First-principles data

[optB88-vdW//rev-vdW-DF2] bond scission in adsorbed CH₃CH₂C yielding CH₃CHC* + H* on the Si/Ti-terminated (131) plane of the C54 polymorph of TiSi₂ (Miller indices for a < b < c) (remark: not checked against measurements): reaction energy (each species adsorbed separately) = 0.22 eV
[harmonic transition-state theory on optB88-vdW//rev-vdW-DF2] reaction Rh(EtCp)(chd)* → Rh(EtCp)* + chd* on Rh(100), chd: 1,3-cyclohexadiene (remark: the same calculation in rev-vdW-DF2 missed its lab check on barriers; the path may rise further; only an estimate, as no saddle converged): log10 of the forward rate constant in s⁻¹ (200 °C) = 11.2, log10 of the forward rate constant in s⁻¹ (300 °C) = 11.5, log10 of the forward rate constant in s⁻¹ (400 °C) = 11.6, log10 of the backward rate constant in s⁻¹ (300 °C, per site at unit coverages) = -11.6, log10 of the reaction probability per collision from the gas (300 °C) = 0.0
[LDA on r2SCAN+rVV10 geometries] a shorted capacitor of wurtzite Al0.67Sc0.33N (0001) between Ti-ended TiN(111) electrodes, 8 cation planes thick, ordered alloy with zigzag chains of the rarer cation, rock-salt TiN strained to fit the film, single domain, with 1/3 F added for each outermost cation at its top interface, at the top electrode (remark: the same calculation in r2SCAN+rVV10 missed its lab check; the electrode is strained by up to 5.6%; an interface reacted; a band edge is near the Fermi level in r2SCAN+rVV10, so carriers may spill into the film; includes any change in the interface's bonding): change in the electron barrier on polarization switching (pointing away from the electrode minus toward it) = -0.88 eV
[r2SCAN on HSE06 geometries] orthorhombic HfO₂ (hafnium oxide) in Pca2₁, pair made of a vacant O site and Si replacing Hf, charge -1, spin 1/2, on the O site with 3 Hf at a mean 2.10 Å, about C1 symmetry, nucleus: Si with 2 O at 1.74 to 1.75 Å, part of the defect and with the most spin (remark: the electron may be partly the host's own; the isotropic part lacks core polarization): isotropic ²⁹Si hyperfine coupling a = -735 MHz, axial ²⁹Si hyperfine coupling b (A∥ = a + 2b) = -60.4 MHz
[r²SCAN] c-silicon, pair made of substitutional Sb and substitutional Bi, net spin 1 μB at charge +1 and 0 μB at charge 0 (remark: it has rearranged away from the named sites; the pair isn't bound at some charges; one vibration describes it poorly; from an extrapolated curve; such barriers missed their lab check, and real ones can be far lower): classical capture barrier from the configuration-coordinate curves (electron capture at charge +1) = 0.00 eV, classical capture barrier from the configuration-coordinate curves (hole capture at charge 0) = 0.13 eV
[ωB97M-V/SMD//B3LYP-D4] splitting of Si(OH)₂F-OSi(OH)₃ (model cluster for SiO₂) at its Si–O bond by the HF₂⁻ anion together with the NH₄⁺ cation in aqueous medium, 3 further explicit waters, etchant at 1 mol/L, its parts already together, associative path (remark: this method missed its lab check): Gibbs energy of the reactant complex relative to the separated reactants (25 °C) = 6.0 kJ/mol
[r²SCAN] F at the coincidence-site-lattice (CSL) interface of Cu(111) and trigonal Ta₂N(0001) with Ta termination, substituting for Cu on the interface plane, one solute atom per 0.72 nm², matched at 13:9 surface cells, rotated by 13.9°, Ta2N strained by -1.2% and -1.2% (remark: not checked against measurements; an idealized interface, with no sites tried inside the Ta2N): segregation energy from a substitutional site in bulk Cu (negative if bound) = -0.75 eV
[r2SCAN ΔSCF on r2SCAN+rVV10 geometries] bare anatase TiO2(101), surface Ti atom (bonded to 5 O, and to Br of the adsorbate; 0.8 Å below the adsorbate-free surface's top heavy atom) beside intact adsorbed HBr, coverage 0.86 per nm² (remark: its lab check passed, but had no case like this; its calibration, in a metal, may not carry over; at best metastable, as a reacted form is lower; less sure for a transition metal in a compound): core-level Ti 2p3/2 binding energy (from the vacuum level of the adsorbate-free surface, calibrated to one measured line) = 463.32 eV
[r2SCAN + transition-state theory with a kT/h prefactor] Si dangling bond with three Si back-bonds in the near-interface region of Si(001) covered by HfO₂, 0.7 Å into the Si from interface 2, the lower (001) face of Si against HfO2, total charge 0, reaction: Si-H + NH3 → Si-NH2 + H2 (remark: one path at one site in one model; an end point may not be fully relaxed; more than one step, with one saddle converged; the products have a lower arrangement; not checked against measurements): log10 of the zero-point-corrected reverse rate per second (at 125 °C) = -2.4, log10 of the zero-point-corrected reverse rate per second (at 400 °C) = 4.1
[r2SCAN on r2SCAN+rVV10 geometries] a free-standing (100) film of 6 cation layers cut from β (C2/m) Ga2O3, indexed on a 12.2 × 3.0 × 5.8 Å cell, 2×1 cell, bare, doped with 2 N for O and 1 O vacancy per 35 Å² cell, dopants in the second cation layer (remark: the same calculation in r2SCAN+rVV10 missed its lab check): segregation energy from the film's middle (negative if favorable) = 0.379 eV per N
[r2SCAN+rVV10] substrate-free Hf₀.₅Zr₀.₅O₂ film with a thickness of 8 cation layers, cut parallel to the (011) plane of the polar Pca21 crystal, polar axis c, Hf and Zr in alternate planes, at -1.5% biaxial strain, bare (remark: the same calculation in HSE06 missed its lab check; it may have no barrier to the lower form; only metastable; the k-mesh can miss a band edge): ionisation energy (from the bulk band edge, polarization's positive face) = 5.28 eV, ionisation energy (from the bulk band edge, polarization's negative face) = 7.32 eV
[PBEsol on r2SCAN geometries] trigonal Ta₂C (tantalum hemicarbide) in P3̄m1, Os diffusing by the vacancy mechanism, on Ta's site, paired with a vacancy of Ta (remark: the same calculation in r2SCAN missed its lab check): activation energy of diffusion at a fixed vacancy concentration = 2.87 eV
[HSE06+D3(BJ)//r2SCAN+rVV10] a 2-atom Al cluster on α-cristobalite SiO2(101) with 2.4 OSiMe3 and 2.4 OH per nm², lowest form found, unreacted with the surface (remark: the same calculation in r2SCAN+rVV10 missed its lab check; may include a change of the surface itself; an atom lies within the surface): binding energy per atom against free atoms (positive if bound) = 1.23 eV
[harmonic transition-state theory on r2SCAN+rVV10//rev-vdW-DF2] bond scission HCHO(a) → HCO(a) + H(a) on Ru(0001) with an ethylbenzene adlayer of 1.3 molecules/nm², 1.59 nm² cell, PhEt: ethylbenzene (remark: the same calculation in rev-vdW-DF2 missed its lab check on clean surfaces' barriers): log10 of the forward rate constant in s⁻¹ (200 °C) = 11.1, log10 of the forward rate constant in s⁻¹ (300 °C) = 11.4, log10 of the forward rate constant in s⁻¹ (400 °C) = 11.7
[PBEsol on r2SCAN geometries] hexagonal NbSi₂ (niobium disilicide) in P6₂22, Mn replacing Si, rich limits set by the pure elements or spontaneous vacancies, ignoring other compounds (remark: not checked against measurements): solution energy (Nb-rich, Mn from bulk Mn) = 0.78 eV, solution energy (Si-rich, Mn from bulk Mn) = 1.77 eV
[r²SCAN] amorphous InGaZnO_x (In/Ga/Zn molar ratio 1/3/2), 96 O atoms, defect-free, quenched sample 6 (remark: such values missed their lab check; a learned potential made the glass): mean size of the quadrupole coupling C_Q of ¹⁷O (over all) = 4.14 MHz, mean size of the quadrupole coupling C_Q of ¹⁷O (over the 59 bonded to 3 metals) = 4.91 MHz, mean size of the quadrupole coupling C_Q of ¹⁷O (over the 37 bonded to 4 metals) = 2.91 MHz
[detailed balance with unit sticking on rev-vdW-DF2] HCOOH/Pt(111) adsorption system (remark: this method missed its lab check on binding energies): log10 of the desorption rate constant in s⁻¹ (200 °C) = 10.2, log10 of the desorption rate constant in s⁻¹ (300 °C) = 11.2, log10 of the desorption rate constant in s⁻¹ (400 °C) = 11.9
[HSE06 on r2SCAN geometries] non-crystalline In-Zn oxide of metal composition In:Zn = 1:3, Zn atom (bonded to 4 O; 2.77 Å from the defect) at interstitial H (charge -1; as H on metal; nearest metals Zn at 1.6 Å, Zn at 1.7 Å, Zn at 2.8 Å, Zn at 3.1 Å and Zn at 3.2 Å) (remark: such values missed their lab check; a learned potential made the glass; usually not the lowest form at this charge; includes a lasting rearrangement of the glass): quadrupole coupling C_Q of ⁶⁷Zn = 30.8 MHz
[r2SCAN-D4/SMD//B3LYP-D4] acid hydrolysis of the Si-C bond of SiF₃-CH₂F by H₃O⁺ in water (cluster model of an as-deposited or plasma-treated low-k film), 3 further explicit waters, etchant at 1 mol/L, associative path (remark: this method missed its lab check; in ωB97M-V/SMD it lies below a neighboring minimum, so is no barrier from that side; probably too high, as the hydronium must stay beside the bond): Gibbs energy of the first transition state relative to the separated reactants (Si-O forms and H transfer, 25 °C) = 32.3 kJ/mol
[LC-ωPBE-D3(BJ)/SMD//B3LYP-D4] acidic Si–O hydrolysis (cluster: Si(CH₃)(OH)₂-OSiH₃, model for: low-k SiCOH, etchant: aq. H₃O⁺), 4 further explicit waters, etchant at 1 mol/L, associative path (remark: this method missed its lab check; probably too high, as the hydronium must stay beside the bond): Gibbs energy barrier at 25 °C (largest rise from the reactants or any minimum reached first) = 83.3 kJ/mol, log10 of the Eyring rate per bond in s⁻¹ (25 °C, 1 mol/L of etchant) = -1.8
[r²SCAN] non-crystalline Ga-Zn oxide of metal composition Ga:Zn = 2:1, O atom (bonded to 2 Ga and 1 Zn; 2.47 Å from the defect) at interstitial H (charge -1; as H on metal; nearest metals Ga at 1.6 Å, Zn at 2.1 Å, Ga at 2.3 Å, Ga at 2.9 Å and Ga at 3.1 Å) (remark: not checked against measurements; a learned potential made the glass; usually not the lowest form at this charge; includes a lasting rearrangement of the glass; without the cell's charged background, about 0.2 eV higher per unit of positive charge; with the core hole its sign may differ): initial-state O 1s binding-energy shift (relative to its element's mean in the defect-free film) = 0.04 eV, initial-state O 1s binding-energy shift (relative to the same atom without the defect) = -0.08 eV
[r²SCAN] amorphous In-Zn oxide (In:Zn = 2:1), O atom (bonded to 1 In and 3 Zn at 1.90 to 2.18 Å), defect-free, quenched sample 4 (remark: such values missed their lab check; a learned potential made the glass): quadrupole coupling C_Q of ¹⁷O = 1.79 MHz, field-gradient asymmetry η = 0.51
[r²SCAN] hafnon (hafnium silicate), vanadium replacing Hf, charge +1 (remark: such values missed their lab check; the frozen core may make Si's shifts 10 to 20% too large): initial-state Si 2p binding-energy shift from the perfect crystal (mean over 2 atoms 3.0 Å from the defect's centre) = 0.38 eV, initial-state Si 2p binding-energy shift from the perfect crystal (mean over 4 atoms 3.5 Å from the defect's centre) = 0.51 eV
[r2SCAN+rVV10] single-layer NbOI₂-type NbOFCl in which Cl and F occupy alternate bridge sites and each short metal pair straddles a bridging Cl, uniform polarization reversal at fixed lattice, s is the path length over all atoms (remark: not checked against measurements): energy relative to the start at s = 0.04 Å = 2.0 meV per 8-atom cell, energy relative to the start at s = 0.08 Å = 6.6 meV per 8-atom cell, energy relative to the start at s = 0.12 Å = 10.3 meV per 8-atom cell, energy relative to the start at s = 0.2 Å = 0.2 meV per 8-atom cell, energy relative to the start at s = 0.26 Å = -4.7 meV per 8-atom cell
[r2SCAN with a full core hole] amorphous InGaZnO_x (In/Ga/Zn molar ratio 3/1/2), O atom (neighbours Zn at 2.01 Å (which has 4 O), In at 2.09 Å (5 O), In at 2.14 Å (6 O)), defect-free, quenched sample 7, 1 eV broadening, energy scale calibrated to ZnO's measured peak (remark: such values missed their lab check; a learned potential made the glass): onset of the O K-edge absorption (where the cross-section reaches 0.25 Mb) = 530.94 eV, centroid of the O K-edge absorption (over 528 to 548 eV) = 538.20 eV, peak energy of the O K-edge absorption (1st of 3 peaks) = 533.7 eV, peak energy of the O K-edge absorption (2nd of 3 peaks) = 537.6 eV, peak energy of the O K-edge absorption (3rd of 3 peaks) = 542.4 eV
[ωB97X-D3(BJ)] ligand-exchange pathway from BH₂CH₃ + SiH₄ to BH₃ + SiH₃CH₃ in the gas phase: reaction entropy at 298 K and 1 bar = -8.8 J/(mol K), zero-point contribution to the reaction enthalpy = 0.7 kJ/mol
[RPBE on r2SCAN+rVV10 geometries] short-circuited SrVO₃(001)/Hf₀.₅Zr₀.₅O₂(001)/SrVO₃(001) capacitor with a polar Pca2_1 film and VO₂-terminated electrodes, 8 cation planes thick, ordered alloy, cubic perovskite SrVO3 strained to fit the film, abrupt single-domain model, polarization counted from cubic fluorite (remark: the same calculation in HSE06 missed its lab check; the electrode is strained by up to 6.8%; an electrode reconstructed; sensitive to spin): hole barrier (interface that the polarization points toward) = 1.51 eV
[r2SCAN+rVV10] unpassivated, adsorbate-free Ge(001) surface, 2×1, reaction Si2H6(g) → Si2H5* + H* (dissociative adsorption; Si2H5 goes to the Ge atom and H to the B atom) at the two atoms of one dimer (bare Ge and bare B), 2.56 nm² cell (remark: one fragment hasn't reached its own site; other bonds change too): zero-point correction to the reaction energy (from the separated reactants to the product) = 0.03 eV
[ωB97X-D3(BJ)] transition state of the gas-phase protolysis InCp + N2H4 → In(NH2NH) + CpH, singlet path: H-C distance (forming bond) = 1.27 Å, H-C Mayer bond order (forming bond) = 0.64
[r²SCAN] Ru atom inserted into amorphous CaMgSi₂O₆, charge -1, Fermi level at mid-gap, mean over cells' lowest sites (remark: not checked against measurements; a learned potential made the glass): solution energy (against bulk Ru) = 4.75 eV, solution energy (against a free Ru atom) = -1.52 eV
[transition-state theory with Eckart tunneling on ωB97M-V//ωB97X-D3(BJ)] gas-phase protolysis Ta((CH3)3CN)(N(CH3)2)3 + (CH3)3CNH2 → Ta((CH3)3CNH)((CH3)3CN)(N(CH3)2)2 + HN(CH3)2 (remark: this method missed its lab check on rates): log10 of the rate constant in cm³ molecule⁻¹ s⁻¹ (100 °C, high-pressure limit) = -17.8, log10 of the rate constant in cm³ molecule⁻¹ s⁻¹ (200 °C, high-pressure limit) = -17.5, log10 of the rate constant in cm³ molecule⁻¹ s⁻¹ (300 °C, high-pressure limit) = -17.3, log10 of the rate constant in cm³ molecule⁻¹ s⁻¹ (400 °C, high-pressure limit) = -17.1
[PBE0-D3(BJ)/SMD//B3LYP-D4 with 12 explicit outer waters] the aqueous half-reaction [WO2F2(H2O)2] + e⁻ ⇌ [WOF2(OH)2]⁻ + H2O (remark: the method's mean absolute error on like measurements is 0.19 V): standard reduction potential vs SHE = -0.66 V